DFT results

Within DFT-PBEsol, AgPtCuAl5 [P4mm] (-0.75% uniaxial strain along [001]) is found to have a cell volume per atom of 14.9 Å³/atom.
tetragonal Cl2I2K2Mg [I4/mmm, no. 139] (at 1.5 gigapascals) was studied in WC, where its cell volume per atom equals 29.2 Å³/atom.